Simulation summary

Calculations on the (100) surface plane of Ag2NiSn (space group #129) (4.2 Å film) with WC yield a density of states within about 0.2 eV of the Fermi energy of 0.573 states/eV per atom.
With LDA, we obtain for the (110) surface plane of Zr5CN4 (space group #139) (4.6 Å film) a density of states within about 0.2 eV of the Fermi energy of 0.494 states/eV per atom.